DFT results

crystal	system	theory	remark	log10 of an upper bound on the reaction probability per collision (100 °C, high-pressure limit)	log10 of an upper bound on the reaction probability per collision (200 °C, high-pressure limit)	log10 of an upper bound on the reaction probability per collision (300 °C, high-pressure limit)	log10 of an upper bound on the reaction probability per collision (400 °C, high-pressure limit)
the gas-phase protolysis Ir(acac)(cod) + (CH3)3CNH2 → Ir((CH3)3CNH)(cod) + Hacac	Hacac: acetylacetone (enol), acac: acetylacetonate, cod: 1,5-cyclooctadiene	collision-limit rate theory on ωB97M-V//ωB97X-D3(BJ)	this method missed its lab check on rates; no saddle was found, and the real rate may be far lower	-20.4	-16.0	-13.1	-11.1
NbH₃F₂ + H₂ → NbH₄F + HF (gas-phase protonolysis)	-	collision-limit rate theory on ωB97M-V//ωB97X-D3(BJ)	this method missed its lab check on rates; no saddle was found, and the real rate may be far lower	-29.2	-22.8	-18.6	-15.7